Computed values

Task: estimate the hybrid DFT (HSE06) result for Ta on Si's site in 4H-SiC (P63mc) (4H polytype, charge -1, spin 1, on the quasi-cubic site of Si, about C3v symmetry, nucleus: Si with 4 C at 1.88 to 1.90 Å, 4.54 Å from the atom with the most spin, mean of 3 alike) (remark: the isotropic part lacks core polarization).
Answer: ²⁹Si isotropic hyperfine coupling constant -3.44 MHz and ²⁹Si anisotropic hyperfine parameter b (with A∥ = a + 2b) -0.10 MHz